Simulation summary

Formula, Case, Theory, Remark, Areal density of contacts from the film's Al to the electrode's N [per nm²], Shortest length of contacts from the film's Al to the electrode's N [Å], Mean length of contacts from the film's Al to the electrode's N [Å], Areal density of contacts from the film's Sc to the electrode's N [per nm²], Shortest length of contacts from the film's Sc to the electrode's N [Å], Mean length of contacts from the film's Sc to the electrode's N [Å]
a shorted capacitor of wurtzite Al0.86Sc0.14N (0001) between N-ended VN(111) electrodes, "8 cation planes thick, ordered alloy with zigzag chains of the rarer cation, rock-salt VN strained to fit the film, abrupt single-domain model, at the interface that the polarization points toward", r²SCAN+rVV10, not checked against measurements; an electrode reconstructed, 9.9, 1.93, 2.01, 4.9, 2.37, 2.38